Q: What does GGA-PBE give for a neutral missing carbon atom (V_C) (site 3 of 3) in monoclinic GeSi5C5Sn (Cm) (36-atom host supercell)?
A: The computed HOMO-LUMO energy gap ΔEHL is 0.065 eV.